{"compound": "h-BN-like GaN with 8.33% La substitution on the cation sublattice, layers constrained to be planar", "system": "pinned to the wurtzite polymorph's (0001) surface mesh, biaxial in-plane strain of -1%, cation disorder from a single Ga44La4N48 SQS", "method": "r2SCAN+rVV10", "effective coordination number of gallium": 3.2, "d_mean(Ga), bond length [Å]": 1.865, "effective coordination number of lanthanum": 3.6, "d_mean(La), bond length [Å]": 2.299, "effective coordination number of nitrogen": 3.0, "d_mean(N), bond length [Å]": 1.865}
{"compound": "layered hexagonal (held flat) GaN with Ca on 12.5% of the cation sites and Hf on 12.5% of the cation sites", "system": "stress-free, one quasi-random Ga36Ca6Hf6N48 cell", "method": "r2SCAN+rVV10", "effective coordination number of gallium": 3.7, "d_mean(Ga), bond length [Å]": 1.975, "effective coordination number of hafnium": 4.6, "d_mean(Hf), bond length [Å]": 2.100, "effective coordination number of calcium": 4.7, "d_mean(Ca), bond length [Å]": 2.281}
{"compound": "wurtzite-type GaN with yttrium substituted on 16.7% of the cation sites", "system": "zero external stress, random alloy modelled by one Ga40Y8N48 SQS", "method": "r2SCAN+rVV10", "effective coordination number of gallium": 4.0, "d_mean(Ga), bond length [Å]": 1.959, "effective coordination number of yttrium": 4.0, "d_mean(Y), bond length [Å]": 2.214, "effective coordination number of nitrogen": 3.8, "d_mean(N), bond length [Å]": 1.978}
{"compound": "m-phase HfO2 (P21/c) containing gallium at 9.38% and phosphorus at 9.38% of all cations", "system": "zero external stress, random alloy modelled by one Hf26Ga3P3O64 SQS", "method": "r2SCAN+rVV10", "effective coordination number of gallium": 5.1, "d_mean(Ga), bond length [Å]": 1.972, "effective coordination number of hafnium": 6.3, "d_mean(Hf), bond length [Å]": 2.109, "effective coordination number of phosphorus": 4.0, "d_mean(P), bond length [Å]": 1.552}
{"compound": "tetragonal (P42/nmc) ZrO2 with Ga on 6.25% of the cation sites and compensating vacancies on 1.56% of the O sites", "system": "clamped to the polar phase's (001) plane at -3% biaxial strain, in its own lowest orientation, one quasi-random Zr30Ga2O63 cell", "method": "r2SCAN+rVV10", "effective coordination number of gallium": 4.0, "d_mean(Ga), bond length [Å]": 1.875, "effective coordination number of zirconium": 6.5, "d_mean(Zr), bond length [Å]": 2.131, "effective coordination number of oxygen": 3.2, "d_mean(O), bond length [Å]": 2.113}
{"compound": "wurtzite-type GaN with scandium substituted on 16.7% of the cation sites", "system": "(0001) growth plane, +1% biaxial strain, disorder represented by a single quasi-random Ga40Sc8N48 supercell", "method": "r2SCAN+rVV10", "effective coordination number of gallium": 4.0, "d_mean(Ga), bond length [Å]": 1.960, "effective coordination number of scandium": 4.0, "d_mean(Sc), bond length [Å]": 2.079, "effective coordination number of nitrogen": 3.9, "d_mean(N), bond length [Å]": 1.975}
{"compound": "rutile TiO2 supercell (8 formula units) containing 2 oxygen vacancies and 4 Ga substituting for Ti", "system": "most stable arrangement identified, P1 cell fully relaxed at 0 GPa", "method": "r2SCAN+rVV10", "remark": "not checked against measurements; the rutile cell is probably only metastable", "Ga effective coordination number": 4.7, "maximum Ga displacement from the ideal position [Å]": 0.56, "maximum O displacement from the ideal position [Å]": 0.50}
{"compound": "wurtzite-type Ga0.75Sc0.25N with gadolinium substituted on 4.17% of the cation sites", "system": "zero external stress, random alloy modelled by one Ga34Sc12Gd2N48 SQS", "method": "r2SCAN+rVV10", "effective coordination number of gallium": 4.0, "d_mean(Ga), bond length [Å]": 1.958, "effective coordination number of scandium": 4.0, "d_mean(Sc), bond length [Å]": 2.081, "effective coordination number of gadolinium": 4.0, "d_mean(Gd), bond length [Å]": 2.235}
{"compound": "Y-doped rocksalt GaN with 25% of the cation sites substituted", "system": "zero external stress, random alloy modelled by one Ga36Y12N48 SQS", "method": "r2SCAN+rVV10", "effective coordination number of gallium": 4.7, "d_mean(Ga), bond length [Å]": 2.071, "effective coordination number of yttrium": 5.7, "d_mean(Y), bond length [Å]": 2.347, "effective coordination number of nitrogen": 4.5, "d_mean(N), bond length [Å]": 2.113}
{"compound": "h-BN-like GaN with 25% Dy substitution on the cation sublattice, layers constrained to be planar", "system": "zero external stress, random alloy modelled by one Ga36Dy12N48 SQS", "method": "r2SCAN+rVV10", "effective coordination number of gallium": 3.6, "d_mean(Ga), bond length [Å]": 1.972, "effective coordination number of dysprosium": 4.6, "d_mean(Dy), bond length [Å]": 2.258, "effective coordination number of nitrogen": 3.5, "d_mean(N), bond length [Å]": 2.016}
{"compound": "zinc blende GaN with Zn on 12.5% of the cation sites and Zr on 12.5% of the cation sites", "system": "stress-free, one quasi-random Ga36Zn6Zr6N48 cell", "method": "r2SCAN+rVV10", "effective coordination number of gallium": 4.0, "d_mean(Ga), bond length [Å]": 1.951, "effective coordination number of zirconium": 4.0, "d_mean(Zr), bond length [Å]": 2.058, "effective coordination number of zinc": 4.0, "d_mean(Zn), bond length [Å]": 2.030}
{"compound": "sphalerite-structure GaN:(Zn,Nb) with 16.7 at.% Zn and 8.33 at.% Nb relative to all cations", "system": "zero external stress, random alloy modelled by one Ga36Zn8Nb4N48 SQS", "method": "r2SCAN+rVV10", "effective coordination number of gallium": 3.9, "d_mean(Ga), bond length [Å]": 1.944, "effective coordination number of niobium": 3.9, "d_mean(Nb), bond length [Å]": 1.947, "effective coordination number of zinc": 3.8, "d_mean(Zn), bond length [Å]": 2.013}
{"compound": "zinc blende GaN doped with 16.7% Lu on the cation sites", "system": "zero external stress, random alloy modelled by one Ga40Lu8N48 SQS", "method": "r2SCAN+rVV10", "effective coordination number of gallium": 4.0, "d_mean(Ga), bond length [Å]": 1.958, "effective coordination number of lutetium": 4.0, "d_mean(Lu), bond length [Å]": 2.149, "effective coordination number of nitrogen": 3.9, "d_mean(N), bond length [Å]": 1.977}
{"compound": "h-BN-like GaN with 33.3% In substitution on the cation sublattice, layers constrained to be planar", "system": "pinned to the wurtzite polymorph's (0001) surface mesh, biaxial in-plane strain of -2%, cation disorder from a single Ga32In16N48 SQS", "method": "r2SCAN+rVV10", "effective coordination number of gallium": 3.1, "d_mean(Ga), bond length [Å]": 1.849, "effective coordination number of indium": 3.6, "d_mean(In), bond length [Å]": 2.080, "effective coordination number of nitrogen": 3.0, "d_mean(N), bond length [Å]": 1.895}
{"compound": "rock salt GaN with Yb on 8.33% of the cation sites", "system": "stress-free, one quasi-random Ga44Yb4N48 cell", "method": "r2SCAN+rVV10", "effective coordination number of gallium": 5.9, "d_mean(Ga), bond length [Å]": 2.116, "effective coordination number of ytterbium": 6.0, "d_mean(Yb), bond length [Å]": 2.265, "effective coordination number of nitrogen": 5.8, "d_mean(N), bond length [Å]": 2.125}
{"compound": "layered hexagonal (held flat) GaN with Mg on 12.5% of the cation sites and Ti on 12.5% of the cation sites", "system": "stress-free, one quasi-random Ga36Mg6Ti6N48 cell", "method": "r2SCAN+rVV10", "effective coordination number of gallium": 3.8, "d_mean(Ga), bond length [Å]": 1.966, "effective coordination number of titanium": 4.2, "d_mean(Ti), bond length [Å]": 1.972, "effective coordination number of magnesium": 4.4, "d_mean(Mg), bond length [Å]": 2.087}
{"compound": "Zn/Hf co-doped rocksalt GaN with 12.5% Zn and 12.5% Hf on the cation sites", "system": "zero external stress, random alloy modelled by one Ga36Zn6Hf6N48 SQS", "method": "r2SCAN+rVV10", "effective coordination number of gallium": 5.9, "d_mean(Ga), bond length [Å]": 2.115, "effective coordination number of hafnium": 5.9, "d_mean(Hf), bond length [Å]": 2.173, "effective coordination number of zinc": 5.8, "d_mean(Zn), bond length [Å]": 2.198}
{"compound": "wurtzite GaN with Mg on 8.33% of the cation sites and Zr on 8.33% of the cation sites", "system": "stress-free, one quasi-random Ga40Mg4Zr4N48 cell", "method": "r2SCAN+rVV10", "effective coordination number of gallium": 4.0, "d_mean(Ga), bond length [Å]": 1.950, "effective coordination number of magnesium": 4.0, "d_mean(Mg), bond length [Å]": 2.059, "effective coordination number of zirconium": 4.0, "d_mean(Zr), bond length [Å]": 2.060}
{"compound": "Ga-doped tetragonal (P42/nmc) Hf0.5Zr0.5O2 with Ga on 12.5% of cation sites and compensating vacancies on 3.12% of O sites", "system": "+2% biaxial strain relative to the polar phase's (111) plane, lowest-energy orientation for this phase, one Hf14Zr14Ga4O62 SQS cell", "method": "r2SCAN+rVV10", "remark": "the tetragonal cell is distorted, and is tetragonal only on average", "effective coordination number of gallium": 4.4, "d_mean(Ga), bond length [Å]": 1.920, "effective coordination number of hafnium": 6.3, "d_mean(Hf), bond length [Å]": 2.119, "effective coordination number of zirconium": 6.5, "d_mean(Zr), bond length [Å]": 2.149}
{"compound": "wurtzite-type Ga0.75Sc0.25N with indium substituted on 4.17% of the cation sites", "system": "zero external stress, random alloy modelled by one Ga34Sc12In2N48 SQS", "method": "r2SCAN+rVV10", "effective coordination number of gallium": 4.0, "d_mean(Ga), bond length [Å]": 1.956, "effective coordination number of scandium": 4.0, "d_mean(Sc), bond length [Å]": 2.078, "effective coordination number of indium": 4.0, "d_mean(In), bond length [Å]": 2.127}
{"compound": "wurtzite-type GaN with scandium substituted on 16.7% of the cation sites", "system": "zero external stress, random alloy modelled by one Ga40Sc8N48 SQS", "method": "r2SCAN+rVV10", "effective coordination number of gallium": 4.0, "d_mean(Ga), bond length [Å]": 1.952, "effective coordination number of scandium": 4.0, "d_mean(Sc), bond length [Å]": 2.069, "effective coordination number of nitrogen": 3.9, "d_mean(N), bond length [Å]": 1.966}
{"compound": "Zn/Ti co-doped rocksalt GaN with 25% Zn and 25% Ti on the cation sites", "system": "zero external stress, random alloy modelled by one Ga24Zn12Ti12N48 SQS", "method": "r2SCAN+rVV10", "effective coordination number of gallium": 5.9, "d_mean(Ga), bond length [Å]": 2.105, "effective coordination number of titanium": 5.4, "d_mean(Ti), bond length [Å]": 2.062, "effective coordination number of zinc": 5.9, "d_mean(Zn), bond length [Å]": 2.185}
{"compound": "charge-compensated Ga-doped HfO2, space group Pbcn (No. 60), 18.8% cation-site doping, 4.69% of O sites vacant", "system": "zero external stress, random alloy modelled by one Hf26Ga6O61 SQS", "method": "r2SCAN+rVV10", "effective coordination number of gallium": 4.7, "d_mean(Ga), bond length [Å]": 1.927, "effective coordination number of hafnium": 5.7, "d_mean(Hf), bond length [Å]": 2.073, "effective coordination number of oxygen": 2.8, "d_mean(O), bond length [Å]": 2.043}
{"compound": "wurtzite-type Ga0.75Sc0.25N with gadolinium substituted on 2.08% of the cation sites", "system": "zero external stress, random alloy modelled by one Ga35Sc12GdN48 SQS", "method": "r2SCAN+rVV10", "effective coordination number of gallium": 4.0, "d_mean(Ga), bond length [Å]": 1.957, "effective coordination number of scandium": 4.0, "d_mean(Sc), bond length [Å]": 2.077, "effective coordination number of gadolinium": 4.0, "d_mean(Gd), bond length [Å]": 2.225}
{"compound": "P21/c monoclinic phase of Hf0.5Zr0.5O2 with Ga dopants at 6.25% of cation sites and charge-neutralizing O vacancies at 1.56% of sites", "system": "+3% biaxial strain relative to the polar phase's (001) plane, lowest-energy orientation for this phase, one Hf15Zr15Ga2O63 SQS cell", "method": "r2SCAN+rVV10", "effective coordination number of gallium": 4.9, "d_mean(Ga), bond length [Å]": 1.975, "effective coordination number of hafnium": 6.5, "d_mean(Hf), bond length [Å]": 2.127, "effective coordination number of zirconium": 6.4, "d_mean(Zr), bond length [Å]": 2.135}
{"compound": "layered hexagonal (held flat) GaN with Zn on 4.17% of the cation sites and O on 4.17% of the anion sites", "system": "stress-free, one quasi-random Ga46Zn2N46O2 cell", "method": "r2SCAN+rVV10", "effective coordination number of gallium": 3.5, "d_mean(Ga), bond length [Å]": 1.935, "effective coordination number of zinc": 3.4, "d_mean(Zn), bond length [Å]": 1.992, "effective coordination number of nitrogen": 3.5, "d_mean(N), bond length [Å]": 1.937}
{"compound": "zinc blende GaN with Be on 16.7% of the cation sites and Sn on 16.7% of the cation sites", "system": "stress-free, one quasi-random Ga32Be8Sn8N48 cell", "method": "r2SCAN+rVV10", "effective coordination number of gallium": 4.0, "d_mean(Ga), bond length [Å]": 1.947, "effective coordination number of tin": 4.0, "d_mean(Sn), bond length [Å]": 2.048, "effective coordination number of beryllium": 3.9, "d_mean(Be), bond length [Å]": 1.815}
{"compound": "h-BN-like Al0.75Sc0.25N with 50% Ga substitution on the cation sublattice, layers constrained to be planar", "system": "zero external stress, random alloy modelled by one Ga24Sc12Al12N48 SQS", "method": "r2SCAN+rVV10", "effective coordination number of gallium": 4.1, "d_mean(Ga), bond length [Å]": 1.992, "effective coordination number of aluminum": 4.3, "d_mean(Al), bond length [Å]": 1.963, "effective coordination number of scandium": 4.7, "d_mean(Sc), bond length [Å]": 2.116}
{"compound": "layered hexagonal (held flat) GaN with B on 16.7% of the cation sites", "system": "clamped to the wurtzite phase's (0001) plane at -1% biaxial strain, one quasi-random Ga40B8N48 cell", "method": "r2SCAN+rVV10", "effective coordination number of gallium": 3.2, "d_mean(Ga), bond length [Å]": 1.852, "effective coordination number of boron": 3.0, "d_mean(B), bond length [Å]": 1.475, "effective coordination number of nitrogen": 2.4, "d_mean(N), bond length [Å]": 1.700}